Simulation summary

Task: estimate the PET-MAD-S 1.6+D3(BJ) (machine-learned potential) result for Cd2ZnS2Se in Imm2 (-3.6% uniaxial strain along [010], other dimensions held).
Answer: elastic strain energy 9.567 meV atom⁻¹ and stress along the uniaxial loading direction (positive for tension) -3.611 GPa

Q: What does r²SCAN+rVV10 give for 1T-HfSe2 in P-3m1 (+0.75% biaxial strain in the (0001) plane)?
A: The elastic strain energy is 1.217 meV atom⁻¹ and the average in-plane stress (tensile positive) is 1.089 GPa.

Task: estimate the PBEsol result for Al3GaBi4 in P-43m (+1% biaxial strain in the (001) plane).
Answer: elastic strain energy 1.040 meV atom⁻¹ and average in-plane stress (tensile positive) 0.584 GPa

Q: What does MACE-MPA-0 (machine-learned potential) give for AlGaSc2O6 in R3 (-1.5% equibiaxial strain in (0001))?
A: The elastic strain energy is 6.070 meV atom⁻¹ and the average in-plane stress (tensile positive) is -6.147 GPa.

Task: estimate the PET-MAD-S 1.6 (machine-learned potential) result for AlNbTiC in P-6m2 (-1% equibiaxial strain in (0001)).
Answer: elastic strain energy 2.781 meV atom⁻¹ and average in-plane stress (tensile positive) -3.233 GPa

Q: What does PET-OMat-S (machine-learned potential) give for NiCuSrAs2 in I-4m2 (+2.25% (110) biaxial strain, out-of-plane dimension fixed)?
A: The elastic strain energy is 8.138 meV atom⁻¹ and the average in-plane stress (tensile positive) is 2.952 GPa.

Q: What does LDA give for AlTlF4 in P4/mmm (uniaxial strain ε = +3% along [001])?
A: The elastic strain energy is 3.037 meV atom⁻¹ and the stress along the uniaxial loading direction (positive for tension) is 2.444 GPa.

Q: What does rSCAN give for a 2D sheet of GeS (under an in-plane biaxial strain of +3%) (remark: doubtful: it relaxed to a cell whose proportions differ from the given one's by over 8%)?
A: The elastic strain energy is 9.669 meV atom⁻¹ and the mean in-plane 2D stress (positive = tensile) is 1.286 N/m.